DFT results

TiN(100) slab, bare before N was replaced by 3 Cl at 2.8 per nm², recoil ejection of TiCl4 from the surface, single trajectory, E_recoil = 8.415 eV, TiCl4 with its bridging ligands kicked collectively along the outward normal, 1 Ti–N + 4 Cl–Ti bonds to the surface, Ti depth 0.48 Å below the top atom, cell area 0.71 nm², 0 K by r²SCAN molecular dynamics => net spin moment inside the atomic spheres of the TiCl4 at 19.22 fs 0.00 μ_B, net spin moment inside the atomic spheres of the TiCl4 at 41.68 fs 0.27 μ_B, net spin moment inside the atomic spheres of the TiCl4 at 66.94 fs 0.15 μ_B, net spin moment inside the atomic spheres of the TiCl4 at 100.62 fs 0.34 μ_B, net spin moment inside the atomic spheres of the TiCl4 at 139.92 fs 0.48 μ_B
hafnon (HfSiO4), Sb incorporated on the Hf sublattice (Sb_Hf), net magnetization 0 μB (q = +1), 1 μB (q = 0) by r2SCAN (remark: one charge is never the lowest (negative U); such barriers missed their lab check, and real ones can be far lower) => Marcus barrier for electron capture in charge state +1 1.02 eV, hole capture barrier Eb (classical, CCD, initial charge state q = 0) 0.45 eV, nonradiative hole capture barrier in the Marcus approximation, charge state 0 before capture 0.31 eV
bare Ir(111) surface, band of the Ir-H stretch of IrH bonded to 9 Ir (one mode per cell) at the reacting site before the step Me* + H* → CH4 (earlier: CH4 dissociates at a bond to H), 1.0 nm² supercell by PBEsol (remark: such values missed their lab check in r2SCAN+rVV10) => wave number (harmonic) 2177 cm^-1
BBr2/Mo(111) by RPBE//rev-vdW-DF2 (remark: the same calculation in rev-vdW-DF2 missed its lab check; some starts fell apart, so it may be short-lived) => ΔEf (vs. HBr(g), BH3(g), H2(g)) -2.56 eV